Computed values

dissociative electron ionisation of an isolated SiClI₂ molecule into SiClI⁺, atomic iodine and 2 outgoing electrons by ωB97M-V//ωB97X-D3(BJ) (remark: not checked against measurements) => thermochemical reaction threshold ΔE(0 K) 10.42 eV
w-InN, point defect Fe_In by hybrid DFT (HSE06) => d_NN(Fe–N) at q = 0 2.00 Å, iron displacement from the lattice site in the 0 charge state 0.01 Å
amorphous SiO₂ with 4.1 OH/nm², reaction O-H* + MoCl5 → O-MoCl4* + HCl at a full inhibitor layer of trimethoxy(propyl)silane (bound by Si(nPr)(OMe)3 + H* → SiC5H13O2* + CH4O; 2.8 per nm²), less one molecule per cell,, lateral cell area 1.45 nm², under 10 Pa of gas by transition-state theory on optB88-vdW//r2SCAN+rVV10 (remark: not checked against measurements; one patch of a glass that a learned potential made; the slab has a lower form; with estimated vibrations) => log10 of net reaction events per site per second at 250 °C, disregarding competing reactions 1.8, log10 of net reaction events per site per second at 400 °C, disregarding competing reactions 1.2, log10 of net reaction events per site per second at 550 °C, disregarding competing reactions 0.8
3C-SiC [F-43m], Zn on C's site, charge +1, 3 unpaired electrons, no free-carrier scattering by HSE06 (partly with r2SCAN force constants) + T-matrix and Boltzmann transport (remark: the same calculation in r2SCAN missed its lab check on dopants that give free carriers; the defect's scattering is probably a little low; leaves out scattering by the defect's spin or reorientation; may not be converged in the phonon mesh; from a small supercell, whose images affect the defect strongly) => concentration of defects at which the phonon thermal conductivity at 300 K falls by 10% 2.2e+18 per cm³, concentration of defects at which the phonon thermal conductivity at 300 K falls by 50% 5.2e+19 per cm³
reaction Ir(EtCp)(cod)* → Ir(cyclo[CCH2CH2CHCHCH2CH2CH])(EtCp)* + H* on Ir(111), cod: 1,5-cyclooctadiene by optB88-vdW//rev-vdW-DF2 (remark: the same calculation in rev-vdW-DF2 missed its lab check) => activation energy from the adsorbed reactant 0.58 eV, E_a,app (from the gas-phase reactant) -0.88 eV
gaseous Ge(GeH3)Cl3⁻, doublet, anion of: trichloro(germyl)germane by ωB97X-D3(BJ) => Ge–Ge separation 2.429 Å, shortest centre–ligand Ge–Cl bond distance 2.224 Å, longest Ge–Cl distance from the central atom to a ligand 2.382 Å, smallest Cl-Ge-Cl angle (at the central atom) 100 degrees, largest Cl-Ge-Cl angle (at the central atom) 154 degrees, smallest Cl-Ge-Ge angle (at the central atom) 96 degrees
gas-phase dissociative ionization e⁻ + GeMeBr → GeBr + CH3⁺ + 2 e⁻ by ωB97M-V//ωB97X-D3(BJ) (remark: not checked against measurements) => thermochemical reaction threshold ΔE(0 K) 12.42 eV
a free-standing (110) film of 10 cation layers cut from zinc blende (F-43m) AlN, indexed on a 4.4 × 4.4 × 4.4 Å cell, 2×2 cell, with 5 H2O taken up on each face per 54 Å² cell by one-shot HSE06 on r2SCAN+rVV10 orbitals and geometries (remark: the same calculation in r2SCAN+rVV10 missed its lab check) => specific surface energy (mean of both faces, relative to the crystal and free H2O at 0 K) -1.38 J/m^2, integral adsorption energy per H₂O, starting from the uncovered film (negative for exothermic uptake) -2.583 eV